Compound	Symmetry	Case	Functional	Result
ordered W$_{0.5}$Mo$_{0.5}$Ge$_{0.5}$Si$_{1.5}$	No. 123	neutral V$_{\mathrm{Ge}}$ center, simulation box of 48 atoms	r2SCAN	density of states within about 0.4 eV of the Fermi energy 0.262 states/eV per atom
Ca$_2$Ir$_3$Rh	No. 166	-	r2SCAN	density of states within about 0.4 eV of the Fermi energy 0.871 states/eV per atom
VMoC	No. 29	B$_{\mathrm{C}}$ center, 1 of 8 replaced	PBEsol	density of states within about 0.4 eV of the Fermi energy 0.535 states/eV per atom
211 MAX phase Ti$_2$AlC	-	S$_{\mathrm{C}}$ center, 1 of 8 replaced	vdW-DF2	density of states within about 0.4 eV of the Fermi energy 0.460 states/eV per atom
Fe3Ge	Pm-3m	Pt substituting for Ge, 1 in 8	LDA	density of states within about 0.4 eV of the Fermi energy 1.066 states/eV per atom; degree of spin polarisation around E$_F$ -33.92 %; total magnetization of the cell 50.97 Bohr magnetons; maximum local spin moment 2.126 Bohr magnetons
Sc2AlSi2	P4/mbm	-	mBEEF	density of states within about 0.4 eV of the Fermi energy 0.349 states/eV per atom
V$_2$NbMoTe$_8$	No. 25	neutral H$_{\mathrm{i}}$ center, simulation box of 24 atoms	BEEF-vdW	density of states within about 0.4 eV of the Fermi energy 0.462 states/eV per atom; degree of spin polarisation around E$_F$ -6.19 %; total magnetization of the cell 3.55 Bohr magnetons; maximum local spin moment 1.004 Bohr magnetons
orthorhombic PtSi	Pnma	Pd substituting for Si, 1 in 16	PBEsol	density of states within about 0.4 eV of the Fermi energy 0.220 states/eV per atom